Simulation summary

| compound | symmetry | functional | ΔH_f [eV atom⁻¹] |
|---|---|---|---|
| LaGeSi | P-6m2 | r2SCAN | -0.65 |